First-principles data

all-amorphous Al$_2$O$_3$-on-InGaZn$_4$O$_7$ stack, Zn atom (bonded to 4 O at 1.90 to 2.16 Å and 1 Zn at 2.69 Å; 4.4 Å from the defect's centre; 4.4 Å into the amorphous InGaZn4O7 from the interface) at C on O's site with added H (charge +4; spin moment 1 μB; 1.6 Å into the amorphous InGaZn4O7 from the interface) in a stack; r²SCAN ΔSCF on HSE06 geometries (remark: atoms' shifts narrowly missed their lab check; one small model of the interface; the mean of any spin-split line; includes a wider rearrangement of the stack; a lower structure may be missing); E$_B$ − ⟨E$_B$⟩ for Zn 2p (average taken inside the amorphous InGaZn$_4$O$_7$ without the defect): 1.01 eV
amorphous In-Ga-Zn oxide (In:Ga:Zn = 2:1:1), Zn atom (neighbours O at 1.95, 1.99, 2.03 and 2.46 Å; H at 1.70 Å; nearest metal Zn at 2.92 Å; 1.7 Å from the defect) at an O vacancy holding one H (charge +1; as H on metal; the missing O was bonded to 1 In, 1 Ga and 2 Zn; nearest metals In at 1.9 Å, Zn at 2.0 Å, Zn at 2.1 Å, Ga at 2.2 Å and Ga at 3.6 Å); HSE06 ΔSCF on r²SCAN geometries (remark: not checked against measurements; a learned potential made the glass; without the cell's charged background, about 0.2 eV higher per unit of positive charge); core-electron binding energy shift ΔCEBE of Zn 2p from the Zn mean in the defect-free film: 0.18 eV